Computed values

Ag6CSe (P-6m2) | r²SCAN | calculated band gap 0.0 eV
zinc-blende HfC (F-43m) | GGA-PBEsol | calculated band gap 0.2 eV
AgBPb (P63/mmc) | rSCAN | calculated band gap 0.0 eV
ScInN2 (R-3m) | GGA-PBE | calculated band gap 1.9 eV
rock-salt yttrium arsenide | MS2 | calculated band gap 0.0 eV
SnO2 (tin dioxide) (P6_3mc) | LDA | calculated band gap 1.5 eV; vs measured: SnO2 (phase not stated): band gap 3.5 eV (before swift heavy ion irradiation)
rock-salt CdS (Fm-3m) | rSCAN | calculated band gap 0.7 eV; vs measured: CdS (P63mc): band gap 2.5 eV (298 K)
Ge3SiO8 (P2/m), P = 10 GPa | PBE0@PBE | calculated band gap 5.5 eV
LaLiOS (P4/nmm) | HSE | calculated band gap 4.2 eV
h-boron nitride (P6_3/mmc), ε_[1-100] = +0.5%, uniaxial | PW91 | calculated band gap 3.5 eV; vs measured: unstrained BN (hexagonal, P63/mmc): band gap 6.4 eV (approximate)
Ca4PdO6 (R-3c), -3.6% biaxial strain in the (0001) plane, other dimensions held | GGA-PBE | calculated band gap 1.8 eV
TiSiO4 (titanium orthosilicate) (C2), ε_[001] = +1.5%, uniaxial | HSEsol | calculated band gap 5.4 eV